Calculated properties

Q: What does rev-vdW-DF2 give for (CH3)3CN-precovered Mo(321) (3.0 (CH3)3CN per nm²) with adsorbed NH2 (simulation cell of 1.67 nm² in the surface plane) (remark: the layer has a lower arrangement that the search missed; the search may have missed a lower arrangement of the layer)?
A: The d(N_ads–Mo_surf), shortest is 2.14 Å and the r(N–H) within the adsorbate is 1.02 Å.